DFT results

MS-B86bl run on AgF6Rh (R-3), Li-on-Ag substitution, on 1 of 4 sublattice sites finished: near-Fermi-level density of states (DOS, window half-width ≈ 0.4 eV) = 0.439 states/eV per atom, spin polarization near EF = -81.16 %, total spin moment per cell = 7.997 μ_B, largest on-site spin moment = 0.908 μ_B
optB88-vdW run on IrRh3(1 1 1) (Pm-3m), 6.6 Å thick layer (remark: doubtful: it includes the strain energy of another functional's geometry) finished: surface energy γ = 2.36 J m-2
r²SCAN+SOC run on Ag3BaSb2(1 1 0) (C2/m), 8.8 Å thick layer finished: theoretical VBM–CBM gap = 0.00 eV
PET-OMat-S+D3(BJ) (machine-learned potential) run on Br4MgPb (P2/m), Sb-on-Pb substitution, on 1 of 4 sublattice sites finished: ΔE_sub = 2.19 eV